FeRuO4 (iron ruthenium oxide) [P2_1/c]
functional: r2SCAN meta-GGA
paramagnetic Curie temperature θp: -835 K